crystal  symmetry  case  method  remark  highest zone-center phonon frequency [cm-1]
hexagonal intermetallic LaPdAl  P-6m2  -  PBEsol  without LO-TO splitting  285
orthorhombic intermetallic Mg4La2PtCd  Amm2  -  HSE06  without LO-TO splitting  265
Cd2Zn4S3Se3  P3m1  -  PBEsol  without LO-TO splitting  321
tetragonal cesium uranium oxide Cs2UO4  I4/mmm  +1.5% isotropic strain within the (001) plane  r2SCAN  without LO-TO splitting  683
Mg2La3LuO8  Amm2  -  MACE-MPA-0 (machine-learned potential)  without LO-TO splitting  711
monoclinic indium gallium nitride InGa4N5  Cm  -  MACE-MPA-0 (machine-learned potential)  without LO-TO splitting  662
cubic intermetallic NbPt3  Pm-3m  -  PET-OMat-S (machine-learned potential)  without LO-TO splitting  158
orthorhombic intermetallic TaRuCoCu  Pmmm  -  MACE-MPA-0 (machine-learned potential)  without LO-TO splitting  241
trigonal intermetallic Fe3Co2Pt  P-3m1  -  EAM (force field)  without LO-TO splitting  294
orthorhombic intermetallic Ti8Co3Cu  C222  -  PET-OMat-S (machine-learned potential)  without LO-TO splitting  292
triclinic C14H22CuN4  P-1  at 1 GPa  rVV10  doubtful: the cell isn't fully relaxed; without LO-TO splitting  3411
monoclinic C28H16N2  C2/c  at 6 GPa  PET-MAD-S 1.6+D3(BJ) (machine-learned potential)  without LO-TO splitting  3258
orthorhombic GeH3Cl  Cmc2_1  at 4 GPa  r²SCAN+D3(BJ)  without LO-TO splitting  2296
monoclinic C22H14N2  P2_1/c  at 1 GPa  rVV10  without LO-TO splitting  3430
cubic barium nickel oxide Ba2NiO4  Fd-3m  -  SevenNet-l3i5 (machine-learned potential)  without LO-TO splitting  572
triclinic Ta2As2SO  P-1  -  MACE-MPA-0 (machine-learned potential)  doubtful: it relaxed to a cell whose proportions differ from the given one's by over 8%; without LO-TO splitting  550
triclinic intermetallic AuCu4Ni2  P-1  -  EAM (force field)  without LO-TO splitting  244
monoclinic CoCuAuAgSn4  Cm  -  PET-OMat-S (machine-learned potential)  without LO-TO splitting  209
cubic intermetallic VTaMoIr  F-43m  -  PET-OMat-S (machine-learned potential)  without LO-TO splitting  218
trigonal indium titanium tin nitride In3TiSn2N2  P3m1  -  PET-OMat-S (machine-learned potential)  without LO-TO splitting  514
trigonal potassium zinc cobalt hydride KZnCoH6  P312  -  PBEsol  without LO-TO splitting  1907
monoclinic In4S4TeSe  Cm  -  PET-MAD-S 1.6+D3(BJ) (machine-learned potential)  without LO-TO splitting  312
KCoO2  R-3m  -  PBEsol  without LO-TO splitting  565
FeCoNi  Pnma  -  PET-OMat-S (machine-learned potential)  without LO-TO splitting  291
tetragonal intermetallic ScTaCoZn  P4mm  -  MACE-MPA-0 (machine-learned potential)  without LO-TO splitting  173
SrHfS3  R-3  -  MACE-MPA-0 (machine-learned potential)  without LO-TO splitting  322
orthorhombic potassium sodium niobium selenide KNaNb2Se6  Cmm2  -  MACE-MPA-0 (machine-learned potential)  without LO-TO splitting  285
C26H18Se2  P-1  at 2 GPa  r²SCAN+D3(BJ)  without LO-TO splitting  3246
Hf2TaSnS8  P3m1  -  rVV10  without LO-TO splitting  348
cubic Laves phase ZrCo2  -  +1.5% isotropic strain within the (001) plane  HSE06  without LO-TO splitting  307
tetragonal copper zinc hafnium sulfide Cu2ZnHfS4  P-42m  -  PET-OMAD-S (machine-learned potential)  without LO-TO splitting  381
tetragonal intermetallic LaCoAl6  P4/mmm  -  HSE06  without LO-TO splitting  422